According to phonons at Γ and the response to a field (r²SCAN+rVV10), CdGaSbTe (space group R3m, no. 160) has a static dielectric constant ε_s (AMSET input) of 14.5 and an effective polar-mode energy E_po of 22 meV.
At the phonons at Γ and the response to a field (r²SCAN) level, CuAuS (space group Cmcm) shows a static dielectric constant ε_s (AMSET input) of 12.7 and an effective polar-mode energy E_po of 15 meV.
At the phonons at Γ and the response to a field (r²SCAN+rVV10) level, S3SeSr4 (space group C2/m, no. 12) shows a static dielectric constant ε_s (AMSET input) of 10.2 and an effective polar-mode energy E_po of 33 meV.
According to phonons at Γ and the response to a field (r²SCAN+rVV10), BrSe3Te2 (space group P-1, no. 2) has a static dielectric constant ε_s (AMSET input) of 41.7 and an effective polar-mode energy E_po of 14 meV.
According to phonons at Γ and the response to a field (r²SCAN), kesterite-type copper zinc germanium sulfide (temperature: 600, bands: hse06, carriers: electrons, doping: 19) has a static dielectric constant ε_s (AMSET input) of 10.4 and an effective polar-mode energy E_po of 39 meV.
At the phonons at Γ and the response to a field (r²SCAN) level, FeB2 (iron diboride) (space group Pnma, no. 62) shows a static dielectric constant ε_s (AMSET input) of 51.3 and an effective polar-mode energy E_po of 76 meV.
At the phonons at Γ and the response to a field (r²SCAN) level, AlO6SbTh (space group P312, no. 149) shows a static dielectric constant ε_s (AMSET input) of 14.7 and an effective polar-mode energy E_po of 65 meV.
At the phonons at Γ and the response to a field (r²SCAN+rVV10) level, zinc-blende GeSi (space group F-43m, no. 216) shows a static dielectric constant ε_s (AMSET input) of 12.9.
According to phonons at Γ and the response to a field (r²SCAN+rVV10), BiS6Sb3 (space group P21/m, no. 11) has a static dielectric constant ε_s (AMSET input) of 95.1 and an effective polar-mode energy E_po of 25 meV.
According to phonons at Γ and the response to a field (r²SCAN), InS6Sc3 (space group I41/amd, no. 141) (temperature: 600, bands: hse06, carriers: electrons, doping: 19) has a static dielectric constant ε_s (AMSET input) of 13.1 and an effective polar-mode energy E_po of 43 meV.
At the phonons at Γ and the response to a field (r²SCAN) level, LiVO3 (lithium metavanadate) (space group R-3, no. 148) (temperature: 900, bands: hse06, carriers: electrons, doping: 19) shows a static dielectric constant ε_s (AMSET input) of 23.4 and an effective polar-mode energy E_po of 75 meV.
At the phonons at Γ and the response to a field (r²SCAN) level, Ag2BeGeO4 (space group I-4, no. 82) shows a static dielectric constant ε_s (AMSET input) of 10.4 and an effective polar-mode energy E_po of 42 meV.
According to phonons at Γ and the response to a field (r²SCAN+rVV10), WTe2 (tungsten ditelluride) (space group R3m, no. 160) has a static dielectric constant ε_s (AMSET input) of 15.0 and an effective polar-mode energy E_po of 27 meV.
According to phonons at Γ and the response to a field (r²SCAN+rVV10), Cd2ZnS3 (space group Cmc21) (temperature: 600, bands: hse06, carriers: electrons, doping: 19) has a static dielectric constant ε_s (AMSET input) of 8.7 and an effective polar-mode energy E_po of 38 meV.
According to phonons at Γ and the response to a field (r²SCAN), BaSSe2 (space group P21, no. 4) (temperature: 300, bands: hse06, carriers: holes, doping: 19) has a static dielectric constant ε_s (AMSET input) of 13.0 and an effective polar-mode energy E_po of 18 meV.
At the phonons at Γ and the response to a field (r²SCAN) level, BGaMgO4 (space group Pnma, no. 62) shows a static dielectric constant ε_s (AMSET input) of 9.6 and an effective polar-mode energy E_po of 71 meV.
According to phonons at Γ and the response to a field (r²SCAN), As7Ga8Sb (space group F-43m, no. 216) has a static dielectric constant ε_s (AMSET input) of 14.4 and an effective polar-mode energy E_po of 34 meV.
According to phonons at Γ and the response to a field (r²SCAN+rVV10), K2O2Pt (space group Immm, no. 71) has a static dielectric constant ε_s (AMSET input) of 7.7 and an effective polar-mode energy E_po of 34 meV.
According to phonons at Γ and the response to a field (r²SCAN+rVV10), Mg2HgS3 (space group Cmc21) (temperature: 600, bands: hse06, carriers: electrons, doping: 19) has a static dielectric constant ε_s (AMSET input) of 9.0 and an effective polar-mode energy E_po of 30 meV.
At the phonons at Γ and the response to a field (r²SCAN+U) level, Hg2WO4 (mercurous tungstate) (space group C2/c, no. 15) shows a static dielectric constant ε_s (AMSET input) of 16.0 and an effective polar-mode energy E_po of 32 meV.
According to phonons at Γ and the response to a field (r²SCAN), Li2PtO2 (space group Immm) has a static dielectric constant ε_s (AMSET input) of 13.6 and an effective polar-mode energy E_po of 62 meV.
According to phonons at Γ and the response to a field (r²SCAN), YVNi2Sn2 (space group R3m) has a static dielectric constant ε_s (AMSET input) of 31.8 and an effective polar-mode energy E_po of 27 meV.
According to phonons at Γ and the response to a field (r²SCAN), 10H-silicon carbide (space group P3m1, no. 156) has a static dielectric constant ε_s (AMSET input) of 9.9 and an effective polar-mode energy E_po of 121 meV.
At the phonons at Γ and the response to a field (r²SCAN+rVV10) level, MgHg2Te3 (space group Imm2) (temperature: 600, bands: hse06, carriers: electrons, doping: 19) shows a static dielectric constant ε_s (AMSET input) of 15.5 and an effective polar-mode energy E_po of 13 meV.
According to phonons at Γ and the response to a field (r²SCAN+rVV10), PbHfS3 (space group Pnma) (temperature: 300, carriers: holes, doping: 19) has a static dielectric constant ε_s (AMSET input) of 25.0 and an effective polar-mode energy E_po of 26 meV.
According to phonons at Γ and the response to a field (r²SCAN+rVV10), InBr2 (space group Pnna) has a static dielectric constant ε_s (AMSET input) of 12.8 and an effective polar-mode energy E_po of 12 meV.
According to phonons at Γ and the response to a field (r²SCAN+rVV10), PbSb2Te4 (space group R-3m, no. 166) (temperature: 900, carriers: electrons, doping: 19) has a static dielectric constant ε_s (AMSET input) of 156.1 and an effective polar-mode energy E_po of 17 meV.
According to phonons at Γ and the response to a field (r²SCAN+rVV10), AgAlCd2S2Se2 (space group Cm, no. 8) has a static dielectric constant ε_s (AMSET input) of 9.3 and an effective polar-mode energy E_po of 27 meV.
At the phonons at Γ and the response to a field (r²SCAN+rVV10) level, Cd4Se5Zn (space group R3m, no. 160) shows a static dielectric constant ε_s (AMSET input) of 10.0 and an effective polar-mode energy E_po of 26 meV.
At the phonons at Γ and the response to a field (r²SCAN) level, chalcopyrite As2MgSn shows a static dielectric constant ε_s (AMSET input) of 12.1 and an effective polar-mode energy E_po of 31 meV.
According to phonons at Γ and the response to a field (r²SCAN), Na2TiGeO5 (space group P4/nmm) has a static dielectric constant ε_s (AMSET input) of 10.7 and an effective polar-mode energy E_po of 53 meV.
At the phonons at Γ and the response to a field (r²SCAN+rVV10) level, AsGePZn (space group I212121, no. 24) shows a static dielectric constant ε_s (AMSET input) of 13.3 and an effective polar-mode energy E_po of 39 meV.